Computed values

low quartz (silica), (C_O + Na_i) complex, charge 0, spin 1/2, about C1 symmetry, nucleus: Na with 4 O at 2.07 to 2.34 Å, part of the defect, 4.84 Å from the atom with the most spin / hybrid DFT (HSE06) (remark: the isotropic part lacks core polarization) / A(²³Na) principal component of smallest magnitude 0.15 MHz / A(²³Na) principal component of intermediate magnitude -0.30 MHz / largest-magnitude principal value of the ²³Na hyperfine tensor -0.35 MHz